* monoclinic ordered InSn0.5Ge0.5Te2 in P2/m: PET-OMat-S (machine-learned potential) (remark: without LO-TO splitting) highest-frequency Γ mode without LO–TO splitting 132 cm-1
* tetragonal intermetallic Mn4Co3Fe in P4/mmm: DFT-LDA (remark: without LO-TO splitting) highest-frequency Γ mode without LO–TO splitting 315 cm-1
* trigonal MgAgCl3 (magnesium silver chloride) in P-31m: GGA-PBEsol (remark: without LO-TO splitting) highest-frequency Γ mode without LO–TO splitting 302 cm-1
* tetragonal LaTa2Si2C in P4/mmm: MACE-MPA-0 (machine-learned potential) (remark: without LO-TO splitting) highest-frequency Γ mode without LO–TO splitting 470 cm-1
* FeHf2Si2 in P4/mbm: PET-OMat-S (machine-learned potential) (remark: without LO-TO splitting) highest-frequency Γ mode without LO–TO splitting 440 cm-1
* Ti3ZnIn2 in P4/mmm: GGA-PBEsol (remark: without LO-TO splitting) highest-frequency Γ mode without LO–TO splitting 241 cm-1
* cubic Zn6NAsBi2 in Fm-3m: MACE-MPA-0 (machine-learned potential) (remark: without LO-TO splitting) highest-frequency Γ mode without LO–TO splitting 340 cm-1
* trigonal SrSnV2O8 (strontium tin vanadium oxide) in P-3m1: PET-MAD-S 1.6+D3(BJ) (machine-learned potential) (remark: without LO-TO splitting) highest-frequency Γ mode without LO–TO splitting 970 cm-1